Calculations on monoclinic Ni3RhSi4 [Pm, no. 6] with r2SCAN yield a magnetization M of 0.00 μB/atom. Calculations on monoclinic Zn3In2Te6 [C2, no. 5] with r2SCAN+rVV10 yield a K0 of 37 GPa. With r2SCAN, we obtain for cubic Sr2CuFeO6 [Fm-3m, no. 225] a calculated density of 5.83 g/cm^3 and a formation energy with respect to competing phases of 53 meV atom⁻¹. With a search for surface states (r2SCAN), we obtain for hexagonal Ca2CuZn2P3 [P63/mmc, no. 194] a calculated in-gap extent of unoccupied surface states below the bulk CBM of 0.00 eV, a calculated extension of filled surface states into the gap from the valence band edge of 0.00 eV and a calculated part of the energy gap Eg taken up by surface states of 0.00 eV. With HSE06+D3, we obtain for monoclinic Cu2ZnSiTeS3 [Cm, no. 8] a calculated lowest direct bandgap of 2.06 eV, a calculated Eg^SOC of 1.98 eV, a calculated density of 4.78 g/cm^3 and a formation energy with respect to competing phases of 38 meV atom⁻¹. Calculations on P at an interstitial site in gamma-TaON with r2SCAN, against HSE06's band edges yield a donor ionization energy of 0.55 eV, an acceptor energy level EA measured from the top of the valence band of 2.83 eV and a deepest defect level measured from the nearest band edge of 1.06 eV. With r2SCAN+rVV10, we obtain for orthorhombic SrZnGe2 [Cmcm, no. 63] a crystal elongation from the Wulff construction of 1.25, a Wulff shape flatness of 1.012, a Wulff area ratio A_{hkl}/A_total for the dominant form of 40 %, an average surface energy of the equilibrium crystal shape of 0.85 J/m², a formation energy of a 5 nm nanoparticle of -0.329 eV/atom and a sphericity of the equilibrium crystal shape of 0.95. With r2SCAN, we obtain for orthorhombic PtGe4 [Ccce, no. 68] a formation energy of -0.04 eV/atom. With r2SCAN, we obtain for tetragonal Rh4Zn3Al [P4/mmm, no. 123] a calculated density of 9.95 g/cm^3, a formation energy with respect to competing phases of 1 meV atom⁻¹, a cohesion energy of 4.37 eV/atom and an electronic DOS g(EF) of 0.36 per eV per atom. With HSE06, we obtain for trigonal Hf2Zr3N4 [P-3m1, no. 164] a calculated bandgap energy of 0.00 eV. Calculations on orthorhombic-I HfO2 [Pbca] with r2SCAN yield a formation energy of -3.79 eV/atom. In the lab, HfO2 (monoclinic, P21/c) shows a formation enthalpy of -1113 kJ/mol (298 K). With RPBE, we obtain for an orthorhombic Zr4SiC2(1 3 0) slab [Cmcm, no. 63] a RPBE ΔE_ads(*O) of -2.71 eV. Calculations on rhombohedral LaOF with r2SCAN+rVV10 yield a calculated density of 6.10 g/cm^3, a formation energy with respect to competing phases of -54 meV atom⁻¹ and a cohesion energy of 6.86 eV/atom. Measurements on LaOF (CaF2 type, Fm-3m) find a density of 6 g/cm³ (X-ray density from lattice constants, X-ray diffraction). Calculations on tetragonal HfCoGa5 [P4/mmm, no. 123] with r2SCAN+rVV10 yield a crystal elongation from the Wulff construction of 1, a Wulff shape flatness of 1.06, an average surface energy of the equilibrium crystal shape of 1.342 J/m², a formation energy of a 5 nm nanoparticle of -0.194 eV/atom and a sphericity of the equilibrium crystal shape of 0.93. With r2SCAN, we obtain for rhombohedral La2Rh3Ga [R-3m, no. 166] a calculated bandgap energy of 0.00 eV. With r2SCAN, we obtain for the neutral O vacancy in rhombohedral AgTaO3 [R-3c, no. 167] a net moment change per monovacancy (ΔM_vac) of 0.00 Bohr magnetons. Calculations on an orthorhombic TiGeO4(1 1 0) slab [Cmmm, no. 65] with r2SCAN+rVV10 yield a surface energy σ of 1.30 J/m². Calculations on the (101) surface of Ag2InGaSe4 [I-4] with r2SCAN+rVV10 yield a surface energy σ of 0.47 J/m². With the study of a defect (r2SCAN, against HSE06's band edges), we obtain for Cu replacing Cd in tetragonal Cd2SnSiP4 [I-4, no. 82] a ΔHf of the defect at EF = E_VBM + Eg/2 in its most favorable growth limit of 0.32 eV. With r2SCAN+rVV10, we obtain for a neutral O vacancy in Gd2BiO2 [I4/mmm] (O-rich) a ΔEf of 6.23 eV. Calculations on the (103) surface of AgSn2Se3 [Immm] with r2SCAN+rVV10 yield a surface energy σ of 0.43 J/m². With r2SCAN, we obtain for orthorhombic Li2B [Cmcm, no. 63] a shear modulus of elasticity of 28 GPa and a Young's modulus (Y) of 68 GPa. Calculations on Ge replacing P in monoclinic AgMoO2(PO4) [P21/c, no. 14] with r2SCAN, against HSE06's band edges yield an acceptor energy level EA measured from the top of the valence band of 1.09 eV, a deepest defect level measured from the nearest band edge of 1.09 eV, a defect luminescence band maximum of 1.15 eV and a classical capture barrier of 0.30 eV. With r2SCAN, we obtain for orthorhombic Ni3RhSi2 [Pmc21, no. 26] a formation energy of -0.63 eV/atom.